| Crystal | Symmetry | Case | Theory | EA [eV] |
|---|---|---|---|---|
| Sc2MoO6 | P42/mnm | (001) surface, 18.5 Å film | HISS | 2.0 |
| ClNaO$_{2}$(0 1 0) surface | C2/c | 12.9 Å thick film | r2SCAN+rVV10 | 1.6 |